Calculated properties

formula, space group, case, method, E_vac − EF [eV]
NbNi2B2, I4/mmm, (114) surface, r2SCAN meta-GGA, 4.5
Zn2 Zr13, "P1̄, no. 2", (100)-oriented surface, r2SCAN meta-GGA, 3.7
Al1 Fe6 Sn1, "P4/mmm, no. 123", (001)-oriented surface, r2SCAN meta-GGA, 4.4
Al3 La2 Pd4, "Cmce, no. 64", (131)-oriented surface, r2SCAN meta-GGA, 3.7